{"compound": "OSG network (SiCOH) of composition Si30C10O55H30 with a third as many CH3 groups as silicon atoms", "system": "reaction Si-O + NH3 → Si-NH2 + H-O of one molecule with one Si-O bond, at one 1.62 Å bond picked for a low transition state, with the attacked Si bonded to 4 O, and the leaving O to 2 Si at an angle of 122° to the bond", "method": "r2SCAN+rVV10", "remark": "barely checked against measurements; the glass is a bond-switching model; probably about 0.2 eV too low, to judge by coupled cluster on molecules", "saddle-point energy (isolated molecule + pristine glass taken as zero) [eV]": 0.74}
{"compound": "clean Ru(0001)", "system": "reaction HfCp(NMe2)3 → Hf(C5H5)(NMe2)2* + NMe2* (HfCp(NMe2)3 = (cyclopentadienyl)tris(dimethylamido)hafnium) at a full inhibitor layer of acetic acid (bound by AcOH → C2H3O2* + ½ H2; 7.6 per nm²), less one molecule per cell,, 1.57 nm² cell", "method": "optB88-vdW//r2SCAN+rVV10", "remark": "not checked against measurements; from a constrained structure, not a true saddle", "ΔE‡ relative to the separated reactants [eV]": 3.28, "activation barrier from the adsorbed state [eV]": 4.09, "ETS(inhibited) − ETS(uninhibited), each at its best site [eV]": 4.99}